Computed values

PET-MAD-S 1.6 (machine-learned potential) gives a 2D sheet of Pt3S2Te2Se2 an enthalpy of mixing from the two-dimensional end members Pt3S2Se4 and Pt3S2Te4 of the same structure type of 4.413 meV per atom.

AM05 predicts that a 2D sheet of Pt3S2Te3Se (remark: doubtful: it includes the strain energy of another functional's geometry) has an enthalpy of mixing from the two-dimensional end members Pt3S2Se4 and Pt3S2Te4 of the same structure type of 7.158 meV per atom.